Computed values

La2CoIrN [P4/mmm, no. 123]
functional: DFT (r2SCAN)
CIE L*: 79
CIE a*: -2
CIELAB yellow-blue coordinate b*: 4
C* (CIELAB color): 5

Ti3NiPd3As4 [Pm, no. 6]
functional: DFT (r2SCAN)
G: 56.2 GPa
elastic modulus: 149 GPa
Poisson's ratio (μ): 0.32
mass density: 7.66 g/cc
bulk modulus (K): 139 GPa
universal anisotropic index: 0.25

La4ZnGeO [Cmcm]
functional: DFT (r2SCAN)
volume-normalised absorption cross-section of a small spherical particle in water over 400–700 nm: 22 μm²/μm³
volume-normalised absorption cross-section of a small spherical particle in water over 700–1350 nm: 5.9 μm²/μm³

Rb2PuBr4F2 [C2/m, no. 12]
functional: r2SCAN+rVV10 shifted to the HSE06 gap
index of refraction at 589 nm for light polarized 49° from the c-axis: 1.71
n (λ = 589 nm, E at 38° to a): 1.83
refractive index along the b axis at 589 nm: 1.93

CsWCl6 [R-3, no. 148]
functional: r2SCAN+U+rVV10
net magnetization: 0.00 μ_B/atom

ErFe4Al8 [I4/mmm]
functional: DFT (r2SCAN)
real part of the dielectric function at 633 nm: 0.11
imaginary part of the dielectric function at 633 nm: 18

Nb
functional: DFT (r2SCAN)
unscreened intraband plasma energy: 9.25 eV
lowest bulk plasmon energy: 10.65 eV
negative of the ratio of the real to the imaginary part of the permittivity at 633 nm: 0.09
absorptance averaged over the solar spectrum in the opaque limit: 31 %
T_vis of a 10 nm film: 22 %
mean interband ε″ (800–2500 nm): 7.9
measured: plasma energy 7.91 eV (from infrared Drude fit, optical)

Fe5Ir7 [Cmmm, no. 65]
functional: DFT (r2SCAN)
Fe–Ir nearest-neighbor distance: 2.56 Å
closest Fe–Fe contact distance: 2.64 Å

LaPdAg [P-62m, no. 189]
functional: DFT (r2SCAN)
volume per atom: 22.8 Å^3/atom

BaTaSe3 [P21/c, no. 14]
functional: r2SCAN+rVV10
distance to the convex hull: 107 meV atom⁻¹
cohesive energy Ec: 5.16 eV per atom
mass density: 6.71 g/cc
E_form (SOC): -1.425 eV per atom

Ca3AgIn3 [C2/m, no. 12]
functional: DFT (r2SCAN)
EFG tensor eigenvalue Vzz for Ag: -6.89 ×10²¹ V/m²
electric field gradient asymmetry η at the silver nucleus: 0.05

CoPd4Pt4 [I4/mmm, no. 139]
functional: DFT (r2SCAN)
resistivity × MFP, worst axis: 8.01 ×10⁻¹⁶ Ω m²
charge-current spin polarization Pj: 19 %

Ni2PtCu2Ga2 [C2/m, no. 12]
functional: DFT (r2SCAN)
volume-normalised absorption cross-section of a small spherical particle in water over 400–700 nm: 19 μm²/μm³
volume-normalised absorption cross-section of a small spherical particle in water over 700–1350 nm: 5.2 μm²/μm³

Y8C3Se3S [R-3m, no. 166]
functional: DFT (r2SCAN)
CIE L*: 63
CIE a*: 1
CIELAB yellow-blue coordinate b*: 4
C* (CIELAB color): 4

MnTa3(PO4)6 [P1]
functional: r2SCAN+U
elastic constant C11: 128 GPa
elastic constant C12: 29.2 GPa
elastic constant C13: 46.4 GPa
elastic constant C22: 127 GPa
elastic constant C23: 47.0 GPa
elastic constant C33: 73.3 GPa

Nb3V8W [P3m1, no. 156]
functional: DFT (r2SCAN)
ΔHf: -0.06 eV per atom